A (110)-oriented surface of SnSi2Ge3 (C2/m, monoclinic) (7.9 Å film, hydrogen-capped) was studied in DFT-PBEsol, where its electron affinity (EA) equals 3.60 eV.

Within HISS, the (10-10) surface of Ba2Ag3In6 (P-62m) (7.4 Å film) (remark: doubtful) is found to have a density of states within about 0.2 eV of the Fermi energy of 0.235 states/eV per atom.

Within DFT-PBEsol, neutral interstitial B in Mg4YPt2 (P4_2/mnm, tetragonal) (28-atom cell, from the pure elements) is found to have a formation energy of 0.87 eV.

O at the P position (site 2 of 6) in WMo3P6As2 (Cm, monoclinic) (1 in 18) was studied in r²SCAN+D3(BJ), where its substitutional energy equals 0.51 eV.

Neutral As on the P site (site 4 of 5) in In2Al4P5As (P3m1, trigonal) (48-atom cell, from the pure elements) was studied in DFT-PBEsol, where its formation energy equals 0.18 eV.

NaNiAsO4 (R-3, rhombohedral) was studied in BLYP, where its calculated largest eigenvalue gap in the neighborhood of the Fermi level equals 1.222 eV and its calculated highest occupied to lowest unoccupied eigenvalue gap equals 1.222 eV.

A (100)-oriented surface of BaWFeP2 (I-4m2, tetragonal) (5.8 Å film) was studied in DFT-PBEsol, where its avg. NN distance rNN equals 2.490 angstrom, its vertical distance between the film's topmost and bottommost nuclei equals 4.310 angstrom and its shortest interatomic distance d_min equals 2.247 angstrom.

As at the Se position (site 2 of 2) in W3Se2Te4 (P3m1, trigonal) (1 in 8) was studied in DFT (LDA) (remark: doubtful: it includes the strain energy of another functional's geometry), where its substitutional energy equals 1.34 eV.